GGA-PBEsol predicts that (20-23)[1-210] symmetric tilt grain boundary in hcp Os (remark: not checked against measurements) has a separation work of 5.96 J/m2.